HSE run on Al_Si near the Si3N4/Al0.25Ga0.75N polar-face interfaces, d = 1.7 Å into a-Si3N4 from the metal-polar (0001) Al0.25Ga0.75N interface (#1), 4 N nearest neighbours (remark: one site in one model; one charge is only metastable; the glass itself may hold the carrier; involves a charge at which the stack's own anions bond to each other; this method missed its lab check) finished: (+1/0) charge transition level above the VBM of Al0.25Ga0.75N = 0.57 eV, EC − Et (+1/0, Al0.25Ga0.75N) = 3.15 eV, (+1/0) charge transition level above the VBM of amorphous Si3N4 = -0.10 eV, (+1/0) charge transition level below the CBM of amorphous Si3N4 = 4.54 eV
HSE run on V_O near the interface of m-ZrO2 (001) over amorphous SiO2, 1.8 Å into the monoclinic ZrO2 from interface 2, at a site bonded to 3 Zr, Fermi level at the VBM of monoclinic ZrO2, against O2 molecules (remark: one site in one model; not converged with the cell's size; not checked against measurements) finished: formation energy of the defect with charge q = +2 = -1.87 eV
PBEsol on r2SCAN geometries run on Al3Ni2 (P-3m1), vacancy-mediated migration of chromium, on the Ni sublattice, in a pair with one Ni vacancy (remark: not checked against measurements) finished: binding energy of the solute–vacancy pair (positive values mean binding) = 0.49 eV
DD-PBE0 on HSE06 geometries run on wurtzite aluminum nitride, aluminum-site osmium (Os_Al), charge -1, spin 1, about C3v symmetry, nucleus: Os with 4 N at 2.11 to 2.17 Å, part of the defect and with the most spin (remark: transition-metal guests' couplings missed their lab check; the orbital term is left out, and may be large; the isotropic part lacks core polarization) finished: b(¹⁸⁹Os) (with A∥ = a + 2b) = -79.5 MHz
r2SCAN+rVV10 run on bulk AlF3 (R-3c), etch reaction AlF3(s) + Hdmae(g) → AlF2(dmae)(g) + HF(g) (dmae = 2-dimethylaminoethoxide) finished: energy of the overall reaction per atom removed = 2.52 eV
HISS run on Si vacancy with added 2 H near the interface of Si4O5N2 on Si(001), 1.0 Å on the silicon side of interface no. 1 (remark: one site in one model; includes a wider rearrangement of the stack; not checked against measurements) finished: total binding energy with respect to 2 isolated H atoms (positive = stable), with the charge state held at 0 = 6.78 eV, dissociation energy into 2 free H atoms, Fermi level at the VBM of Si = 6.08 eV, binding energy w.r.t. 2 gas-phase H atoms (positive when bound), mid-gap Fermi level of Si = 6.78 eV, energy to remove 2 H atoms to the free-atom limit, Fermi level at the bottom of the Si conduction band = 6.78 eV
r2SCAN+rVV10//rev-vdW-DF2 run on Ti(N(CH3)2)2Cl2 adsorbed on Al-terminated Al3Ti(110) precovered with 17.1 H per nm², 1.4 nm² cell (remark: the same calculation in rev-vdW-DF2 missed its lab check on clean surfaces; the layer rearranges into a higher form than its reference, and a lower one may exist; the search may have missed a lower arrangement of the layer) finished: chemisorption or physisorption energy (negative if bound) = -1.54 eV, E_ads − E_ads(clean surface), positive if weaker = 0.77 eV
r²SCAN run on α-alumina (R-3c), oxygen-site carbon (C_O), μ_tot(q = +3) = 1 μB, μ_tot(q = +2) = 0 μB (remark: it has rearranged away from the named sites; such values missed their lab check) finished: structural relaxation energy of the q = +3 state from the atomic positions of the q = +2 state = 1.65 eV, dimensionless Huang–Rhys coupling constant S for the defect relaxing in charge state +3 from its charge +2 geometry = 22, effective mode energy in charge state +3, one-dimensional +3/+2 configuration coordinate = 69 meV, structural relaxation energy of the q = +2 state from the atomic positions of the q = +3 state = 1.71 eV, dimensionless Huang–Rhys coupling constant S for the defect relaxing in charge state +2 from its charge +3 geometry = 23, effective mode energy in charge state +2, one-dimensional +3/+2 configuration coordinate = 67 meV
r²SCAN run on P-4m2 InAlP2 doped with 1.4×10²¹ cm⁻³ Zn (12.5% of the In sites), periodically doped ordered alloy, neutral impurities, r2SCAN cell parameters from before doping, excluding SOC (remark: not checked against measurements) finished: rms hole–impurity matrix element times supercell volume at momentum transfer 0.78 Å⁻¹, 0.21 eV from the band edge = 46 eV Å³
r2SCAN+rVV10 run on clean β-Ga2O3(010), top Ga atom (originally bonded to 3 O) carrying 3 Cl and 1 PEt3 (the surface has 3 H on its O atoms), A = 1.37 nm² per surface cell (remark: a state may be metastable; the surface is metastable, as it has a lower form) finished: Bader charge of the Ga atom = 1.69 e, total Bader charge of the ligands = -1.55 e, outward relaxation of the Ga atom = 1.90 Å, shortest bond distance from the Ga atom to the surface = 1.84 Å, number of surface atoms still bonded to the Ga atom = 2
r2SCAN+rVV10 on rescaled rev-vdW-DF2 geometries run on Al-terminated Al3Ta(110) with one Ta atom 1.3 Å below the surface replaced by Sc (remark: the same calculation in rev-vdW-DF2 missed its lab check on pure metals) finished: substitutional formation energy E_form (Sc supplied by solid scandium, Ta removed to solid tantalum) = -0.15 eV, solute segregation energy (zero at the corresponding site 4.0 Å deep, negative where this site is more stable) = -0.25 eV
r²SCAN run on amorphous Ga-Zn-O with Ga:Zn = 2:1, O atom (neighbours Ga at 1.84 Å (which has 4 O), Ga at 1.85 Å (4 O), Ga at 2.14 Å (3 O); 3.83 Å from the defect) at an O vacancy holding one H (charge 0; as H on metal; the missing O was bonded to 2 Ga and 1 Zn; nearest metals Ga at 1.8 Å, Zn at 2.0 Å, Ga at 2.4 Å, Ga at 2.6 Å and Zn at 3.2 Å) (remark: not checked against measurements; a learned potential made the glass; it may ionize in a larger cell; this form is never the stable one in HSE06) finished: one-third of the trace of the ¹⁷O hyperfine tensor = -101 MHz, smallest-magnitude principal component of the oxygen-17 hyperfine interaction = -93.0 MHz, ¹⁷O hyperfine coupling Ayy (intermediate-magnitude principal value) = -93.0 MHz, ¹⁷O hyperfine principal value (largest in magnitude) = -116 MHz